With r²SCAN-D4//ωB97X-D3(BJ), we obtain for the gas-phase ligand exchange Ir(Me-amd)(CO)2 + Si2H6 → IrH(CO)2 + CH3NC(CH3)N(CH3)SiH2SiH3 (Me-amd: N,N'-dimethylacetamidinate) (remark: not checked against measurements) a reaction enthalpy at 298 K of 125.9 kJ/mol.
Calculations on a Br atom (bonded to H, and to 2 W of the surface) of intact adsorbed HBr on clean (110) surface of tungsten (coverage 0.88 per nm²) with RPBE ΔSCF on r²SCAN+rVV10 geometries (remark: not checked against measurements; at best metastable, as a reacted form is lower) yield a core-level Br 3d5/2 binding-energy shift (relative to Br bonded to H in gaseous HBr, after adding the adsorbate-free surface's work function) of -1.67 eV.